First-principles data

## Si(110) with adsorbed H covering the rest of the surface, band of the Ge-H stretch of GeH bonded to Ge and two Si (one mode per cell) at the reacting site before the step GeH3* → GeH* + H2(g) (at two bonded surface atoms (Ge-GeH3 and Ge-H)), supercell cross-section 1.3 nm²
DFT (PBEsol) results
harmonic frequency: 2000 cm^-1

## (101) facet of SiO2 (α-cristobalite) terminated by NH2 at an areal density of 4.9 nm⁻², band of the rock of NH2 bonded to Si (mixed with the motion of the slab's own bonds; 3 modes per cell) at the reacting site before the step N-H* + Hf(NEtMe)4 → N-Hf(NEtMe)3* + HNEtMe, supercell cross-section 1.6 nm²
DFT (PBEsol) results
remark: such values missed their lab check in r2SCAN+rVV10; one of several forms of this termination
mean harmonic wavenumber weighted by IR intensity: 916 cm^-1

## monoclinic hafnium oxide (P21/c), N-for-O substitution next to a Sn-for-Hf substitution (N(O)–Sn(Hf)), charge +4, at a 3-fold site of O, C1 symmetry, local vibrational mode: the highest of 2
DFT (r2SCAN) results
remark: its lab check passed, but had no case like this
harmonic vibrational frequency: 1086 cm^-1
harmonic vibrational frequency with the defect's ¹⁴N replaced by ¹⁵N: 1065 cm^-1
harmonic LVM frequency with one ¹⁶O located 1.35 Å from the defect N replaced by ¹⁸O: 1069 cm^-1

## β-silicon nitride, C-for-N substitution next to interstitial O (C(N)–O(i)), charge +1, Cs symmetry, local vibrational mode: the 2nd highest of 2, in a phonon gap
PBEsol at r2SCAN's lattice results
remark: its lab check passed, but had no case like this
harmonic vibrational frequency: 800 cm^-1